Simulation summary

[HISS] a Ge dangling bond (backed by two Si and one Ge) near the interface of SiO2 on relaxed Si0.5Ge0.5(001), 0.9 Å into the Si0.5Ge0.5 from interface 1, total charge 0, reaction: Ge• + HCl → Ge-Cl + H (remark: one path at one site in one model; the released atom ends up bonded, not free; an end point may not be fully relaxed; the path dips below its end; the products have a lower arrangement; not checked against measurements): final-state energy, E_FS, with the bare neutral dangling bond and HCl in the gas phase as the energy zero = 0.66 eV